DFT results

SiSe2 (space group P21/c), Se-site N, on the 4e position, fractional coordinates 0.49, 0.19, 0.73 / r²SCAN+rVV10 with HSE06 band edges (remark: further charges may be stable) / E_ZPL (electron capture, initial charge 0): 2.34 eV / relaxation energy for electron capture in charge state 0: 0.54 eV / average phonon energy for electron capture in charge state 0: 53 meV / lower bound on the electron–phonon coupling strength (Huang–Rhys S) for electron capture at defect charge 0: 10.3 / classical energy barrier to non-radiative electron capture by the defect in charge state 0: 1.49 eV / peak emission energy Eem for electron capture at charge 0 (if radiative): 1.80 eV